According to DFT (r2SCAN), an O atom (bonded to 2 In and 1 Zn; 2.92 Å from the defect) at an O vacancy (charge +2; the missing O was bonded to 1 In, 1 Ga and 2 Zn; nearest metals Zn at 2.6 Å, Zn at 2.9 Å, Ga at 3.1 Å, In at 3.1 Å and In at 3.4 Å) in In-Ga-Zn oxide (amorphous, 3:1:2 metal atomic ratio) (remark: not checked against measurements; a learned potential made the glass; includes a lasting rearrangement of the glass; without the cell's charged background, about 0.2 eV higher per unit of positive charge; with the core hole its sign may differ) has an O 1s binding energy shift in the initial-state approximation, relative to the O mean in the pristine film of 0.02 eV and an initial-state O 1s core-level shift (CLS) from the same atom's binding energy in the pristine structure of -0.02 eV.